DFT results

* monoclinic zirconium oxide, lanthanum dopant on a zirconium site, charge 0, spin 1/2, about C1 symmetry, nucleus: Zr with 7 O at 2.01 to 2.34 Å, 2.12 Å from the atom with the most spin: hybrid DFT (HSE06) (remark: a lower, rearranged state exists) quadrupole interaction constant eQV_zz/h for zirconium-91 -44.3 MHz, quadrupole asymmetry parameter 0.13, local spin population from Voronoi analysis -0.015 electrons, atomic s spin population ρ_s (PAW sphere) -0.002 electrons, d-projected spin magnetization within the atom's PAW sphere -0.011 electrons